Formula	System	Method	Remark	Minimum segregation energy over all sites, relative to an interstitial site in bulk Cu (negative if bound) [eV]
N at the coincidence interface of Cu(111) with Ti(0001)	one solute atom per 0.66 nm², matched at 4:3 surface cells, rotated by 30°, Ti strained by -0.6% and -0.6%	GGA-PBEsol	not checked against measurements; an idealized interface, with no sites tried inside the Ti; a lower, rearranged form isn't counted	-3.87
interfacial O at coincident Cu(111)/Mo(110)	one impurity atom per 1.11 nm², near-coincidence match of 10:8 surface cells, in-plane rotation 5.3°, misfit accommodated by straining the molybdenum 0.3% and -1.7%	GGA-PBEsol	not checked against measurements; an idealized interface, with no sites tried inside the Mo	-1.69